DFT results

compound  space group  system  method  remark  result  experimental value
Al$_{4}$PAs$_{2}$Sb  Pm  -  DFT (PBEsol)  -  a-axis lattice constant 5.731 Å; length of lattice vector b 4.065 Å; unit-cell edge length c 8.140 Å; volumetric mass density 3.595 g/cm³; average nearest-neighbor distance 2.448 Å; β (conventional cell) 90.02 degrees  -
GeSnO$_{3}$  Pm-3m  using the GeTiO$_{3}$ cell parameters  SevenNet-l3i5 (machine-learned potential)  -  Voigt–Reuss–Hill shear modulus 91.94 GPa; VRH Young's modulus 252.1 GPa; single-crystal elastic constant C11 544.5 GPa; single-crystal elastic constant C12 215.3 GPa; single-crystal elastic constant C44 60.96 GPa; Poisson's ratio ν$_{H}$ in the Hill approximation 0.371  -
InCu$_{2}$ScO$_{4}$  P2/m  ε_[100] = -4.5%, uniaxial  DFT (PBEsol)  -  maximum first-shell bond length around oxygen 1.828 Å; average Poisson strain 1.194 %  -
Sn$_{2}$NiCu$_{3}$Ag$_{2}$  Amm2  +2% biaxial strain parallel to (001), zero out-of-plane strain  DFT (PBE)  -  calculated bandgap 0.00 eV  -
GeSn$_{5}$N$_{8}$  Pm  -  PET-MAD-S 1.6 (machine-learned potential)  -  atomic volume 15.9 Å³/atom  -
WNbTe4  -  sheet, +1% biaxial strain in its plane  DFT (PBEsol)  -  work function 4.85 eV  -
Cu$_{3}$Ti$_{4}$YO$_{12}$  Im-3  ε_[111] = +1.6%, uniaxial  CHGNet 0.3.0 (machine-learned potential)  -  atomic volume 10.5 Å³/atom  -
TiNb$_{3}$N$_{4}$  P-6m2  -  PET-OMat-S (machine-learned potential)  -  formation energy from the elements -1.25 eV atom⁻¹  -
LaB6  Pm-3m  at 6 GPa  DFT (PBEsol)  without LO-TO splitting  top zone-centre optical mode 1350 cm⁻¹  LaB6 (Pm-3m) at ambient pressure: highest zone-centre phonon = 1258 cm⁻¹ (A1g, highest Raman-active mode, Raman scattering)
CsTiOSe  Pmm2  -  DFT (PBE)  -  formation energy from the elements -1.53 eV atom⁻¹  -
Bi$_{2}$Ba$_{2}$O$_{2}$Se$_{3}$  C2/m  ε_[010] = -0.75%, uniaxial  DFT (PBE)  doubtful: the result may have an error that comes from the set-up or the analysis  electron effective mass 0.35 m_e  -
MoZrGeSi$_{3}$  Amm2  ε_[100] = -2.25%, uniaxial  PET-OMAD-S (machine-learned potential)  -  atomic volume 14.8 Å³/atom  -
Se  P3121  -1% uniaxial strain along [11-20]  r²SCAN+D3(BJ)  doubtful: it relaxed to a cell whose proportions differ from the given one's by over 8%  electron effective mass 0.21 m_e  -
SrFI  P4/nmm  -  PBE+D3(BJ)  doubtful: it relaxed to a cell whose proportions differ from the given one's by over 8%  atomic volume 26.6 Å³/atom  -
Nb$_{2}$Te$_{3}$Se  -  sheet  PET-OMAD-S (machine-learned potential)  -  formation energy from the elements -0.50 eV atom⁻¹  -
germanium phosphide  -  sheet, +1.5% equibiaxial in-plane strain  DFT-LDA  -  lowest optical phonon frequency at Γ (imaginary shown as negative) 64.06 cm⁻¹  -